At the r²SCAN+rVV10 level, NO(ads) on bare monoclinic-phase ZrO2(-111) (molecularly adsorbed at 0.75 per nm²) shows a surface distortion energy of 0.03 eV, a deformation energy of the adsorbate of 0.00 eV, an adsorbate-surface interaction energy relative to the deformed fragments of -0.57 eV, a nonlocal correlation contribution to the adsorption energy (dispersion) of -0.14 eV, a change in zero-point vibrational energy on adsorption of 0.04 eV and a maximum adsorbate vibrational wavenumber (harmonic approximation) of 1947 cm^-1.

At the DFT (r2SCAN) level, a Pd substitutional on Si (PdSi) in quartz (O2Si) (space group P3221, No. 154) shows a dNN(Pd–O) at q = -3 of 2.06 Å, a Pd off-site displacement, q = -3 of 0.59 Å, a dNN(Pd–O) at q = -4 of 2.07 Å and a Pd off-site displacement, q = -4 of 0.91 Å.